First-principles data

formula; space group; case; functional; result
Cs2BaSrSb2; Pmma; 2 + 2 superlattice; HSE06; "density ρ 3.993 g/cm³; mean nearest-neighbor separation 3.541 Å; lattice parameter along the a axis 8.261 Å; lattice parameter b 16.61 Å; cell length c 8.900 Å; mean bond length at the Sr site for 4-fold coordination 3.348 Å"
NbNi2; No. 71; -; r2SCAN; "density ρ 9.069 g/cm³; mean nearest-neighbor separation 2.570 Å; lattice parameter along the a axis 2.803 Å; lattice parameter b 3.487 Å; cell length c 7.877 Å; mean bond length at the Ni site for 12-fold coordination 2.631 Å"
Sr2MgZnP2F2; No. 11; SL with (m, n) = (2, 2); HSE06; "density ρ 3.960 g/cm³; mean nearest-neighbor separation 2.492 Å; lattice parameter along the a axis 8.206 Å; lattice parameter b 4.100 Å; cell length c 9.096 Å; cell angle beta (conventional cell) 90.06 °"
Rb2ZrI3Br3; No. 160; SL with (m, n) = (1, 1); HSE06; "density ρ 3.934 g/cm³; mean nearest-neighbor separation 3.000 Å; lattice parameter along the a axis 8.135 Å; cell length c 19.50 Å; mean I NN distance 2.878 Å; mean Br NN distance 2.606 Å"